Simulation summary

1. Ag2HgZrS2Te2 [C2]: r²SCAN (remark: doubtful) me* 0.43 m_0
2. CuZnHgBTe4 [I-4]: PBEsol me* 0.06 m_0
3. GaIn4AsP4 [R3m]: r²SCAN me* 0.07 m_0
4. Ba3Sc2Bi4 [C2/m], (100) biaxial strain, ε = +1.5%: r²SCAN me* 1.06 m_0
5. C4H10Se [P21], at 3 GPa: HSE06+D3(BJ) me* 0.89 m_0
6. CS2 [P4_2/mnm], at a pressure of 1.5 GPa: rVV10 me* 0.85 m_0
7. SnO [Pmn2_1], sheared by +6.75% between the [100] and [001] axes: r2SCAN+D3(BJ) me* 0.36 m_0
8. NaHS [Aem2], with the lattice vectors of AgHS: r2SCAN+D3(BJ) me* 0.38 m_0